DFT results

With PBE+D3(BJ), we obtain for a sheet of SnGeSb4Te8 (+0.8% uniaxial strain in its plane, at right angles to a shortest lattice vector) a calculated min. direct gap of 0.346 eV.
With rev-vdW-DF2, we obtain for Mo1 Se3 Te1 W1 [P3m1, #156] (uniaxial [1$\bar{1}$00] strain of -4.5%) an average volume per atom of 21.1 Å^3/atom.
With LDA, we obtain for zinc-blende SiGe [F-43m] (-1% uniaxial strain along [111]) a hole conductivity effective mass (directional harmonic mean) of 0.141 m0, a strain energy E$_{s}$ of 1.140 meV per atom and a uniaxial stress σ (positive in tension) of -1.777 GPa.
Calculations on Al2 As1 Sb1 [R3m, #160] (at a pressure of 2 GPa) with PBEsol yield a B$_{0}$ of 69 GPa.
With mBJ, we obtain for CaSi6N8 [Imm2] a calculated band gap of 4.48 eV.
Calculations on Ge3 Se4 Sn1 [Cm, #8] (sheared by +6.75% between the [001] and [010] axes) with RPBE yield a strain energy E$_{s}$ of 10.49 meV per atom and a τ of 1.882 GPa.
With LDA, we obtain for LuScO3 [P3m1] an average volume per atom of 11.2 Å^3/atom.
Calculations on InAuS3 [Cc] (+1.5% biaxial strain in the (001) plane) with PBEsol yield a calculated band gap of 1.17 eV.
With PW91, we obtain for Al1 Pt3 Si1 Zn3 [Amm2, #38] a near-Fermi-level density of states (DOS, window half-width ≈ 0.2 eV) of 0.273 states/eV per atom.
With PBEsol, we obtain for Nb3 Se8 Ta1 [P2/m, #10] a heat of formation of -0.68 eV atom⁻¹.
Calculations on Ba2 O6 Ti1 Zr1 [P4/mmm, #123] (uniaxial [001] strain of -1%) with PBEsol yield an a-axis length of 4.115 Å, a lattice constant c of 8.059 Å, a ρ of 6.202 g cm⁻³, a mean NN distance of 2.170 Å, a minimum first-shell coordination distance d$_{min}$ of O of 1.922 Å and a largest O–ligand distance in the first coordination shell of 2.108 Å.
Calculations on Ge8 S1 Se4 Te3 [Pm, #6] with rev-vdW-DF2 yield a heat of formation of -0.18 eV atom⁻¹.
Calculations on Hf3 N1 O4 Zr2 [R3m, #160] with PBEsol yield a heat of formation of -2.26 eV atom⁻¹.
Calculations on SnSi7C8 [Cm] with LDA (remark: doubtful) yield an electron effective mass m* of 0.36 m0.
Calculations on Se2 Ta1 [R$\bar{3}$m, #166] (at the lattice parameters of TaS$_{2}$) with PBE+D3(BJ) yield a softest optical mode frequency at q = 0 (negative if unstable) of 164.0 cm⁻¹.
As measured, unstrained BN (zincblende, F-43m) has an electronic permittivity of 4.5. Calculations on c-BN (uniaxial [110] strain of +1.2%) with PBEsol yield a one-third of the trace of the high-frequency dielectric tensor of 4.648.